Simulation summary

crystal; case; functional; remark; IR band intensity per simulation cell (electric field along the surface normal) [km/mol]
α-cristobalite SiO2(101) surface with 4.9 single silanol groups per nm²; "band of the Si-O stretch of OH bonded to Si (mixed with the bend of OH bonded to Si; motion of the slab's own bonds; the lower in wavenumber of 2 such; 2 modes per cell) at the reacting site after the step Hf-O-H* + HfCl4 → Hf-O-HfCl3* + HCl (earlier: HfCl4 binds at O-H and loses Cl as HCl, then H2O replaces the grafted group's Cl with OH, releasing HCl (three times)), cell area 1.6 nm²"; DFT-PBEsol; "not checked against measurements; the product may have lower forms"; 52